DFT results

RPBE//rev-vdW-DF2 predicts that CO* on O-precovered Ru(0001), 9.8 O nm⁻² (1.02 nm² cell) (remark: the same calculation in rev-vdW-DF2 missed its lab check on clean surfaces) has an adsorption energy (negative if bound) of -1.21 eV and a change in adsorption energy from the clean surface (positive if weaker) of 0.44 eV. r2SCAN+rVV10//rev-vdW-DF2 gives SiBr3I adsorbed on Si-terminated tetragonal WSi2(112) (remark: the same calculation in rev-vdW-DF2 missed its lab check; an adsorbate has partly split) an adsorption energy (negative if bound) of -0.97 eV and a formation energy (against HBr(g), SiH4(g), HI(g) and H2(g)) of -4.00 eV. RPA@PBEsol//r2SCAN+rVV10 predicts that HF adsorption complex on hydroxylated wz-ZnO(101̄0) (3.0 terminal OH/nm², 3.0 bridging OH/nm², 3.0 H₂O/nm²) (coverage 0.75 per nm², intact) (remark: not checked against measurements; at best metastable, as a reacted form is lower in r2SCAN+rVV10) has an adsorption energy (negative if bound) of -0.63 eV. rev-vdW-DF2 gives SiHCl₃ on Si-terminated tetragonal MoSi₂(112) in the presence of preadsorbed fluorine (16.9 × 10¹⁴ atoms/cm²) (1.24 nm² cell) (remark: this method missed its lab check on clean surfaces; the surface itself rearranges; may include a further rebuilding of the surface) an adsorption energy (negative if bound) of -0.37 eV and a change in adsorption energy from the clean surface (positive if weaker) of 0.03 eV.